* SSc2Se3Tl2 (P3m1): r²SCAN (remark: doubtful) electron band mass 0.45 m₀
* Fr2Li2Hg2Te3Se (C2): r²SCAN+D3(BJ) electron band mass 0.14 m₀
* Cr2MgO6Sn (R3): HISS electron band mass 1.50 m₀
* GaN5Y4 (Immm): r²SCAN (remark: doubtful) electron band mass 0.30 m₀